Compound	System	Theory	Result
wurtz-stannite ZnAg2SiS4	-	DFT (PBEsol)	lowest zone-center optical phonon frequency (negative if imaginary) 36.36 1/cm; one-third of the trace of the high-frequency dielectric tensor 6.812; n_∞ (orientational average) 2.610
γ-FeSi2	+1% biaxial (111) strain at constant perpendicular cell length	DFT (PBEsol)	lowest zone-center optical phonon frequency (negative if imaginary) 295.9 1/cm